According to GAM, cubic Ba2PSbO6 (No. 225) has a harmonic average of the effective mass of holes over crystal directions of 0.992 m₀, a G_VRH of 57.41 GPa, a Young's modulus (Voigt–Reuss–Hill average) of 150.1 GPa, a ν (Hill average) of 0.307 and a polycrystalline longitudinal sound velocity of 5.695 km s⁻¹.
According to DFT-LDA, trigonal Zn3CdMg2S6 (No. 156) (remark: doubtful) has a harmonic average of the effective mass of holes over crystal directions of 0.619 m₀.
According to r²SCAN, trigonal RuInLiH6 (No. 149) (remark: doubtful) has a harmonic average of the effective mass of holes over crystal directions of 4.334 m₀.
According to GGA-PBEsol, orthorhombic BiYO2Se (No. 63) has a harmonic average of the effective mass of holes over crystal directions of 0.574 m₀, a G_VRH of 34.80 GPa, a Young's modulus (Voigt–Reuss–Hill average) of 91.85 GPa, a largest normal-mode wavenumber at the simulation cell's Brillouin-zone center of 551.5 1/cm, an E_mix (ref. Bi2O2Se and Y2O2Se, both I4/mmm) of 16.34 meV atom⁻¹ and a ν (Hill average) of 0.320.
According to GGA-PBEsol, RbKAuBi (Ama2) has a harmonic average of the effective mass of holes over crystal directions of 1.060 m₀, a G_VRH of 6.52 GPa, a Young's modulus (Voigt–Reuss–Hill average) of 17.14 GPa, a ν (Hill average) of 0.315 and a polycrystalline longitudinal sound velocity of 1.995 km s⁻¹.
According to r²SCAN, cubic IrMgNaH6 (No. 216) has a harmonic average of the effective mass of holes over crystal directions of 1.189 m₀.
According to HISS, monoclinic Zn2Cd3Se3Te2 (No. 8) has a harmonic average of the effective mass of holes over crystal directions of 0.430 m₀.
According to GGA-PBEsol, tetragonal VNbLu2O8 (No. 82) (remark: doubtful) has a harmonic average of the effective mass of holes over crystal directions of 2.491 m₀.
According to r²SCAN, tetragonal BaLi2GeO4 (No. 121) (remark: doubtful) has a harmonic average of the effective mass of holes over crystal directions of 1.240 m₀.
At the GGA-PBEsol level, rhombohedral PbGa2Br6 (No. 146) shows a harmonic average of the effective mass of holes over crystal directions of 1.110 m₀.
At the GGA-PBEsol level, GaSb2O4Br (P4/mmm) shows a harmonic average of the effective mass of holes over crystal directions of 0.655 m₀ and an optical transition energy (median) of 5.375 eV.
According to HSE, orthorhombic NbTaN2 (No. 25) (remark: doubtful) has a harmonic average of the effective mass of holes over crystal directions of 0.188 m₀.